DFT results

Q: What does r2SCAN+rVV10 give for NaAgCl4 (P21/c)?
A: The net magnetic moment μ is 0.00 μ_B/atom.

Q: What does r2SCAN give for Th5PSe4 (#12)?
A: The net magnetic moment μ is 0.00 μ_B/atom.

Task: estimate the r2SCAN result for Sc5Si6 (#63).
Answer: net magnetic moment μ 0.00 μ_B/atom

Q: What does r2SCAN+rVV10 give for LiCaAs (Pnma)?
A: The net magnetic moment μ is 0.00 μ_B/atom.

Task: estimate the r2SCAN+U result for KTP-type KCr(PO4)F (remark: the magnetic order is undecided).
Answer: net magnetic moment μ 0.38 μ_B/atom

Q: What does r2SCAN give for Y4N3S (#166)?
A: The net magnetic moment μ is 0.00 μ_B/atom.

Q: What does HSE06 give for scandium pyrogermanate (#227)?
A: The net magnetic moment μ is 0.00 μ_B/atom.

Q: What does r2SCAN+rVV10 give for Ca3VN3 (#63)?
A: The net magnetic moment μ is 0.00 μ_B/atom.

Q: What does r2SCANh give for Sr16Ge16O47S (#139)?
A: The net magnetic moment μ is 0.00 μ_B/atom.

Q: What does r2SCAN+U give for cubic MnZrF6 (Fm-3m)?
A: The net magnetic moment μ is 0.00 μ_B/atom.

Task: estimate the r2SCAN result for Ca2Au6Sb (P-3m1).
Answer: net magnetic moment μ 0.00 μ_B/atom

Task: estimate the r2SCAN result for ZrCu5B2 (#71).
Answer: net magnetic moment μ 0.00 μ_B/atom

Q: What does PBEsol give for TiGa4C4 (#164)?
A: The net magnetic moment μ is 0.00 μ_B/atom.

Task: estimate the r2SCAN+rVV10 result for Ag3TaS4 (P-43m).
Answer: net magnetic moment μ 0.00 μ_B/atom

Q: What does r2SCAN give for nickel disilicide (#225)?
A: The net magnetic moment μ is 0.00 μ_B/atom.

Task: estimate the HSE06 result for SiCCl3F3 (P21/c).
Answer: net magnetic moment μ 0.00 μ_B/atom